DFT results

- RbP₂BiSe₆ [P2₁]: PBE+D3(BJ) (remark: doubtful) electron effective mass 1.47 m_e
- GaN: GLLB-SC electron effective mass 0.19 m_e [experiment: electron mass 0.2 m_e (wurtzite, 300 K)]
- CdZnW₂O₈ [P2]: TPSS (remark: doubtful) electron effective mass 1.98 m_e
- GeZrO₄ [Pc], in the unit cell of HfZrO₄: PBE+U electron effective mass 0.95 m_e
- Bi₂ScAlO₆ [P4/mmm]: DFT (PBEsol) electron effective mass 0.16 m_e
- rock-salt AgCl [Fm-3m], -1.5% uniaxial strain along [110]: PBEsol+D3 electron effective mass 0.25 m_e [experiment: unstrained AgCl (Fm-3m): electron mass 0.43 m_e]
- La₄Ti₃O₁₂ [R3̄]: DFT (PBE) (remark: doubtful) electron effective mass 1.99 m_e
- Sr₂ZrSnO₆ [Pmm2]: DFT (PBEsol) electron effective mass 0.30 m_e
- Tl₃AsSe₃ [R3m]: DFT (PBE) electron effective mass 0.33 m_e
- 14H-SiC [P3m1], +1.6% (0001) biaxial strain, out-of-plane dimension fixed: PBE+D3(BJ) electron effective mass 0.45 m_e [experiment: unstrained SiC (α, P63mc): electron mass 0.6 m_e (averaged effective mass)]
- SnGe₃S₂Se₂ [Pm], -1.2% uniaxial strain parallel to [010]: DFT (PBEsol) (remark: doubtful) electron effective mass 0.21 m_e
- NbOCl₃ [P4₂/mnm]: rSCAN electron effective mass 1.08 m_e
- TiSiC₂ [P3m1]: DFT (PBE) electron effective mass 0.93 m_e
- ZrSiO₄ [P2₁/m]: DFT (PBE) electron effective mass 1.65 m_e
- Ge₂ZrTiO₆ [P4/mmm]: DFT (PBEsol) electron effective mass 0.25 m_e
- HgZrCO [P3m1]: optB88-vdW (remark: doubtful: the gap is so narrow that the bands may be inverted) electron effective mass 0.40 m_e
- LaYGa₂O₆ [R32], 10 GPa: DFT-LDA electron effective mass 0.53 m_e
- Tl₉Sb₂AsS₉ [P3m1], (112̄0)-plane biaxial strain: +3%: RPBE electron effective mass 0.71 m_e
- Zn₄TeSeS₂ [Cm]: DFT (PBEsol) electron effective mass 0.13 m_e
- GaAl₃P₂As₂ [Pm], +2.4% uniaxial strain parallel to [001]: DFT-LDA electron effective mass 0.15 m_e
- B2 TlBr: PW91 electron effective mass 0.18 m_e [experiment: electron mass 0.5 m_e (cubic, polaron)]
- Cu4ICl3 [P-43m], -3% biaxial strain in the (111) plane: r2SCAN meta-GGA electron effective mass 0.26 m_e
- Cs₂Pb₂Br₃I₃ [Pmmm], 2 GPa: r2SCAN meta-GGA electron effective mass 0.15 m_e
- Sc₂InN₃ [P3̄m1]: DFT (PBE) electron effective mass 0.53 m_e